DFT results

crystal; case; theory; remark; activation energy for reaction out of the adsorbed state from the Arrhenius equation at 250 °C [eV]; log k (base 10, k in s⁻¹) for the surface reaction from the adsorbed state at 250 °C; log10 of the backward rate constant (s⁻¹) at 250 °C; decadic logarithm of the reaction probability per incident molecule at 250 °C
methylated amorphous SiO2 (a model of SiOCH), with 2.8 Si-CH3 and 1.4 OH per nm²; "reaction Ru(tmm)(CO)3 → Ru(tmm)(CO)2* + CO (Ru(tmm)(CO)3 = tricarbonyl(trimethylenemethane)ruthenium) at a full inhibitor layer of HCOOH (bound by HCOOH + OH* → CHO2* + H2O; 1.4 per nm²), less one molecule per cell,, 1.45 nm² cell, gas at 10 Pa"; transition-state theory on optB88-vdW//r2SCAN+rVV10; "not checked against measurements; an unconfirmed saddle; one patch of a glass that a learned potential made; the slab may have a lower form; with estimated vibrations"; 1.69; -3.2; 9.4; -15.3